DFT results

Ta(HF)(NH)F$_2$ adsorbed on the nitrogen-terminated (10$\bar{1}$1) face of epsilon-phase TaN was studied in rev-vdW-DF2 (remark: some starts fell apart, so it may be short-lived), where its intra-adsorbate Ta–N bond length equals 2.02 Å and its intra-adsorbate N–H bond length equals 1.03 Å.